{"compound": "a-InGaZnO4 (low density, 5.53 g/cc)", "system": "In atom (bonded to 4 O; 2.92 Å from the defect) at an O vacancy (charge 0; the missing O was bonded to 3 In and 1 Zn; nearest metals In at 1.7 Å, Zn at 2.0 Å, In at 2.5 Å, In at 2.9 Å and In at 2.9 Å)", "method": "r²SCAN", "remark": "not checked against measurements; a learned potential made the glass; with the core hole its sign may differ", "initial-state In 1s binding-energy shift (relative to its element's mean in the defect-free film) [eV]": 0.25, "initial-state In 1s binding-energy shift (relative to the same atom without the defect) [eV]": 0.28}
{"compound": "amorphous indium gallium zinc oxide with an atomic ratio of In:Ga:Zn = 1:3:6", "system": "O atom (bonded to 1 Ga and 3 Zn; 3.01 Å from the defect) at interstitial H (charge -1; as H on metal; nearest metals Zn at 1.6 Å, Zn at 1.7 Å, Zn at 2.7 Å, Zn at 3.0 Å and Zn at 3.0 Å)", "method": "LAK on r²SCAN geometries", "remark": "such values missed their lab check; a learned potential made the glass; usually not the lowest form at this charge", "quadrupole coupling C_Q of ¹⁷O [MHz]": -2.62}
{"compound": "O on S's site in free-standing monolayer 1T-HfS2", "method": "dielectric-dependent range-separated hybrid r²SCAN", "most stable charge with Fermi level in mid gap [e]": 0.00, "only stable charge [e]": 0.00}
{"compound": "aqueous cleavage of the Si-O bond of SiF2-O in the ring SiF2O(SiH2O)3 (a cluster model of SiO2) by water", "system": "associative pathway in pure water, 3 extra explicit H2O", "method": "r²SCAN-D4/SMD//B3LYP-D4", "remark": "this method missed its lab check", "Gibbs energy barrier at 25 °C (largest rise from the reactants or any minimum reached first) [kJ/mol]": 38.4, "log10 of the Eyring rate per bond in s⁻¹ (25 °C, in pure water)": 6.1}